DFT results

When thermal ALD Ru on Ru(10-15), pulse sequence Ru(EtCp)2 → H2 (doses: 10 Pa for 2 s then 100 Pa for 10 s, with 5 s purges) is calculated with a mean-field microkinetic model on r2SCAN+rVV10//rev-vdW-DF2 (worse than guessing on published processes) (remark: this model missed its lab check; every site acts as a step edge in the model; the precursor already loosens a ligand as it lands; the model has no sink for the precursor's carbon, so any that stays limits growth; no growth of Ru; that may be false, as this functional puts deposition too far uphill; not yet steady), the net Ru loading per cycle at T = 200 °C is 0.00 atoms/nm².